First-principles data

| formula | space group | system | theory | remark | result |
|---|---|---|---|---|---|
| KSe | P6$_{3}$/mmc | fixed KTe cell | PBEsol | - | theoretical smallest direct gap 0.903 eV |
| Cs$_{2}$SrCdCl$_{6}$ | Fm-3m | - | TASK | doubtful | hole mass (harmonic mean over directions) 2.192 m_e |
| BaSn$_{3}$Te$_{4}$ | Cmmm | - | PET-MAD-S 1.6 (machine-learned potential) | - | formation energy -0.70 eV per atom |
| In2BSb3 | P3m1 | - | PET-MAD-S 1.6+D3(BJ) (machine-learned potential) | - | shear modulus (Hill average) 23.19 GPa; Young's modulus (Hill average) 60.38 GPa; elastic constant C11 74.58 GPa; elastic constant C12 30.32 GPa; elastic constant C13 34.97 GPa; elastic constant C33 119.1 GPa |
| W$_{3}$NbSi$_{2}$C$_{6}$ | P3m1 | - | MACE-MPA-0 (machine-learned potential) | - | volume 12.1 Å³ per atom |
| CaY2S3O | Cm | - | r2SCAN | - | mean electron effective mass 0.92 electron masses |
| SnHg$_{3}$S$_{4}$ | P-43m | - | HSE06 | - | formation energy -0.19 eV per atom |
| TaRhPt2 | P4/mmm | - | r2SCAN | - | formation energy -0.72 eV per atom |
| VFe3 | Pm-3m | +1% uniaxial strain along [111] | LDA | doubtful | density of states within about 0.2 eV of the Fermi level 1.267 states/eV per atom; mean Fermi velocity 2.882 10⁵ m/s; spin polarisation near the Fermi level -25.11 %; largest spin moment on one atom 1.404 μB |
| YRh2Sn | I4/mmm | +1.5% shear strain between [110] and [001] | r2SCAN+D3(BJ) | - | density of states within about 0.2 eV of the Fermi level 0.357 states/eV per atom; mean Fermi velocity 5.903 10⁵ m/s; energy relative to the unstrained cell 0.896 meV/atom; shear stress 1.078 GPa |
| CaGa$_{2}$SiP$_{4}$ | I-42m | - | PBEsol | - | bulk modulus 68 GPa |
| HfPt4Se9Te | P3m1 | - | HSE06+D3(BJ) | - | density of states within about 0.4 eV of the Fermi level 0.141 states/eV per atom |